Within r2SCAN ΔSCF, an O atom occupying a N lattice site in beta-trisilicon tetranitride (charge +1, on the N site with 3 Si at 1.73 Å, atom: Si with 3 N at 1.71 Å and 1 O at 1.80 Å, 1.8 Å from the defect) (remark: such values missed their lab check; the frozen core may make Si's shifts 10 to 20% too large) is found to have a ΔBE(Si 2p) vs. defect-free bulk of 1.35 eV, an initial-state term of ΔEB(Si 2p) (defective minus perfect crystal) of 1.30 eV and a screening contribution to the Si 2p binding-energy shift with respect to the pristine crystal of 0.05 eV.
S on Si's site next to interstitial H in diamond cubic Si (Fd-3m) (charge +1, atom: Si with 1 S at 2.33 Å and 3 Si at 2.34 to 2.37 Å, 2.3 Å from the defect) was studied in PBEsol ΔSCF on r2SCAN geometries (remark: such values missed their lab check; one k-point can split like atoms by about 0.3 eV; the frozen core may make Si's shifts 10 to 20% too large), where its ΔBE(Si 2p) vs. defect-free bulk equals 1.11 eV.
The complex formed by an O atom occupying a C lattice site and a B atom occupying a C lattice site in 4H-carborundum (P6₃mc) (4H polytype, charge -1, on the C site with 4 Si at 1.89 Å, atom: Si with 2 C at 1.88 to 1.89 Å and 1 B at 1.99 Å, 2.0 Å from the defect) was studied in r2SCAN ΔSCF (remark: such values missed their lab check; the frozen core may make Si's shifts 10 to 20% too large), where its Si 2p core-level shift relative to the same site in the perfect crystal equals -1.63 eV, its Si 2p binding energy minus its site-averaged value in the defect-free lattice equals -1.61 eV, its Si 2p initial-state CLS vs. the equivalent site in defect-free bulk equals -1.11 eV and its screening contribution to the Si 2p binding-energy shift with respect to the corresponding site in the pristine crystal equals -0.52 eV.
Within PBEsol ΔSCF on HSE06 geometries, a Si atom (bonded to 3 Si at 2.34 to 2.39 Å; 2.1 Å from the defect's centre; 6.7 Å into the Si from the interface) at a Si vacancy (charge -1; spin moment 1 μB; 6.7 Å into the Si from the interface) in a stack of SiO₂/Si(110) (remark: atoms' shifts narrowly missed their lab check; one small model of the interface; the mean of any spin-split line; the frozen core made Si's shifts 12% too large in test molecules; not converged with the cell's size) is found to have a silicon 2p core-electron binding energy relative to its average inside the Si with the defect absent of -0.98 eV.